AgGaP$_2$Se$_6$ (C2, no. 5)
functional: rVV10
G$_H$: 13.35 GPa
VRH Young's modulus: 34.91 GPa
highest zone-center phonon frequency of the computed cell: 416.8 1/cm
Poisson's ratio from the Hill-averaged bulk and shear moduli: 0.307

MgZnCd$_5$O$_7$ (Cm, no. 8)
functional: PBEsol
G$_H$: 21.72 GPa
VRH Young's modulus: 61.16 GPa
highest zone-center phonon frequency of the computed cell: 536.3 1/cm
ΔH$_{mix}$ relative to MgZn$_6$O$_7$ (Imm2) and MgCd$_6$O$_7$ (Imm2): 4.179 meV/atom
Poisson's ratio from the Hill-averaged bulk and shear moduli: 0.408
longitudinal sound velocity v$_l$ (polycrystalline): 4.768 km/s

Cd2HgSeTe2 (P3m1)
functional: PET-OMAD-S (machine-learned potential)
G$_H$: 13.91 GPa
VRH Young's modulus: 37.69 GPa
elastic tensor component C$_{11}$: 66.76 GPa
elastic tensor component C$_{12}$: 34.27 GPa
elastic tensor component C$_{13}$: 29.01 GPa
elastic tensor component C$_{33}$: 71.43 GPa

Hg3SSeTe (No. 44)
functional: LDA
G$_H$: 13.84 GPa
VRH Young's modulus: 38.31 GPa
Poisson's ratio from the Hill-averaged bulk and shear moduli: 0.385
longitudinal sound velocity v$_l$ (polycrystalline): 3.021 km/s
transverse elastic wave velocity in the polycrystal: 1.309 km/s
Debye temperature from elastic wave velocities: 143.6 K

NiAu5Sn6 (R-3)
functional: PET-OMat-S (machine-learned potential)
G$_H$: 16.32 GPa
VRH Young's modulus: 45.73 GPa
highest zone-center phonon frequency of the computed cell: 190.8 1/cm
ΔH$_{mix}$ relative to AuSn (P63/mmc) and NiSn (P63/mmc): 21.50 meV/atom
Poisson's ratio from the Hill-averaged bulk and shear moduli: 0.401
longitudinal sound velocity v$_l$ (polycrystalline): 3.038 km/s

ordered CdSnP$_{1.5}$Sb$_{0.5}$ (C2, no. 5)
functional: PBEsol
G$_H$: 25.82 GPa
VRH Young's modulus: 67.35 GPa
highest zone-center phonon frequency of the computed cell: 323.3 1/cm
Poisson's ratio from the Hill-averaged bulk and shear moduli: 0.304
longitudinal sound velocity v$_l$ (polycrystalline): 4.205 km/s
transverse elastic wave velocity in the polycrystal: 2.231 km/s

Cs2RbIrO6 (Fm-3m)
functional: PBEsol
G$_H$: 14.85 GPa
VRH Young's modulus: 39.44 GPa
elastic tensor component C$_{11}$: 84.96 GPa
elastic tensor component C$_{12}$: 14.92 GPa
elastic tensor component C$_{44}$: 7.63 GPa

ZrAgGa (C2/m)
functional: SevenNet-0 (machine-learned potential)
G$_H$: 25.79 GPa
VRH Young's modulus: 71.71 GPa
Poisson's ratio from the Hill-averaged bulk and shear moduli: 0.390
longitudinal sound velocity v$_l$ (polycrystalline): 4.267 km/s
transverse elastic wave velocity in the polycrystal: 1.810 km/s
Debye temperature from elastic wave velocities: 228.7 K

La$_2$BiAs (R$\bar{3}$m, no. 166)
functional: PET-OMAD-S (machine-learned potential)
G$_H$: 15.71 GPa
VRH Young's modulus: 42.80 GPa
elastic tensor component C$_{11}$: 72.45 GPa
elastic tensor component C$_{12}$: 34.08 GPa
elastic tensor component C$_{13}$: 47.76 GPa
elastic tensor component C$_{33}$: 61.50 GPa

AlInS$_2$Se (Cc, no. 9)
functional: PET-OMat-S (machine-learned potential)
G$_H$: 15.08 GPa
VRH Young's modulus: 37.63 GPa
highest zone-center phonon frequency of the computed cell: 440.1 1/cm
ΔH$_{mix}$ relative to In$_2$S$_2$Se (I41md) and Al$_2$S$_2$Se (I41md): -6.277 meV/atom
Poisson's ratio from the Hill-averaged bulk and shear moduli: 0.247
longitudinal sound velocity v$_l$ (polycrystalline): 3.688 km/s

CaAl$_2$C$_2$ (P$\bar{3}$m1, no. 164)
functional: PET-OMAD-S (machine-learned potential)
G$_H$: 105.9 GPa
VRH Young's modulus: 247.5 GPa
elastic tensor component C$_{11}$: 283.0 GPa
elastic tensor component C$_{12}$: 65.60 GPa
elastic tensor component C$_{13}$: 48.40 GPa
elastic tensor component C$_{33}$: 236.9 GPa

Sn$_3$Ge$_4$ (R$\bar{3}$m, no. 166)
functional: PET-OMAD-S (machine-learned potential)
G$_H$: 24.51 GPa
VRH Young's modulus: 63.34 GPa
elastic tensor component C$_{11}$: 87.78 GPa
elastic tensor component C$_{12}$: 33.33 GPa
elastic tensor component C$_{13}$: 30.30 GPa
elastic tensor component C$_{33}$: 93.18 GPa

Zn2SnSe4 (I-42m)
functional: LDA
G$_H$: 23.88 GPa
VRH Young's modulus: 60.08 GPa
elastic tensor component C$_{11}$: 59.13 GPa
elastic tensor component C$_{12}$: 28.38 GPa
elastic tensor component C$_{13}$: 33.25 GPa
elastic tensor component C$_{33}$: 65.47 GPa

Na$_2$InSbI$_3$Br$_3$ (P1, no. 1)
functional: MACE-MPA-0 (machine-learned potential)
G$_H$: 4.34 GPa
VRH Young's modulus: 11.57 GPa
highest zone-center phonon frequency of the computed cell: 152.2 1/cm
ΔH$_{mix}$ relative to Na$_2$InSbI$_6$ (R3) and Na$_2$InSbBr$_6$ (R3): 6.791 meV/atom
Poisson's ratio from the Hill-averaged bulk and shear moduli: 0.331
longitudinal sound velocity v$_l$ (polycrystalline): 2.131 km/s

Rh$_3$Sn (Pm$\bar{3}$m, no. 221)
functional: SevenNet-0 (machine-learned potential)
G$_H$: 50.88 GPa
VRH Young's modulus: 140.6 GPa
elastic tensor component C$_{11}$: 238.4 GPa
elastic tensor component C$_{12}$: 178.3 GPa
elastic tensor component C$_{44}$: 72.41 GPa
Poisson's ratio from the Hill-averaged bulk and shear moduli: 0.382

Mo8Pd (I4/mmm)
functional: MACE-MPA-0 (machine-learned potential)
G$_H$: 68.09 GPa
VRH Young's modulus: 188.1 GPa
elastic tensor component C$_{11}$: 339.6 GPa
elastic tensor component C$_{12}$: 226.8 GPa
elastic tensor component C$_{13}$: 213.8 GPa
elastic tensor component C$_{33}$: 391.4 GPa